Computed values

Task: estimate the r2SCAN+D3(BJ) result for hexagonal ZnLi6S4 (space group No. 186) (remark: doubtful: it includes the strain energy of another functional's geometry).
Answer: energy of formation -1.42 eV per atom

Task: estimate the LDA result for 21R-SiC (space group No. 160).
Answer: energy of formation -0.28 eV per atom
As measured, SiC (phase not stated) has a formation enthalpy of -65.3 kJ/mol (298 K).